crystal & space group & system & functional & remark & result \\
\hline
trigonal Bi2Te2ICl & P3m1 & - & HSE06+D3 & - & calculated band gap 1.39 eV \\
cubic Ge3Cl8 & F-43c & pressure: 6 GPa & r²SCAN+D3(BJ) & doubtful & hole mass (harmonic mean over directions) 4.664 m_e \\
MnCo2Ge & Fm-3m & +2% biaxial strain in the (111) plane & SevenNet-0 (machine-learned potential) & - & energy relative to the unstrained cell 6.003 meV/atom; mean in-plane stress, positive in tension 4.199 GPa \\
orthorhombic In5AlSb6 & C222 & - & r2SCAN meta-GGA & - & hole mass (harmonic mean over directions) 0.058 m_e \\
monoclinic GaBNP & C2/m & - & r²SCAN+rVV10 & - & lattice constant a 13.10 Å; lattice constant b 3.241 Å; lattice constant c 5.631 Å; density 3.797 g/cm³; mean distance to the nearest neighbour 1.655 Å; β of the conventional cell 113.2 ° \\
monoclinic Sb4AlN3As2 & Cm & - & r2SCAN meta-GGA & - & density 5.489 g/cm³; mean distance to the nearest neighbour 2.124 Å; lattice constant a 13.76 Å; lattice constant b 3.245 Å; lattice constant c 11.17 Å; β of the conventional cell 121.1 ° \\
monoclinic Pd6MnNiS8 & P2/m & - & BEEF-vdW & - & calculated band gap 0.00 eV \\
CoGe & P6/mmm & - & GGA-PBEsol & - & bulk modulus 181 GPa \\
trigonal Pb2NiF6 & P-3m1 & using the Ba2NiF6 cell parameters & PBEsol+DMFT & - & calculated band gap 6.07 eV \\
tetragonal La2FeIr4Ga3 & P-4m2 & - & mBEEF & not the ground state; doubtful: it includes the strain energy of another functional's geometry & energy of formation -0.68 eV per atom \\
monoclinic ZrNb2Si3Ge3 & C2 & - & SevenNet-l3i5 (machine-learned potential) & - & lowest optical phonon at the zone centre (negative if imaginary) 115.4 cm⁻¹ \\
monoclinic NbPd & P2/m & - & GGA-PBEsol & without LO-TO splitting & top optical phonon 229 cm⁻¹ \\
monoclinic Sr2Ca2MgCdP4 & Cm & - & evGW0@PBEsol & - & calculated band gap 2.06 eV \\
inverse Heusler Mn2CoSi & - & - & GGA-PBEsol & - & elastic Debye temperature 566.9 K \\
wolframite InNbO4 & - & - & GGA-PBEsol & - & mean electron mass 1.09 electron masses \\
monoclinic ReAu3Cu & C2/c & using the MnAu3Cu cell parameters & GGA-PBEsol & - & net moment 0.22 μB per atom \\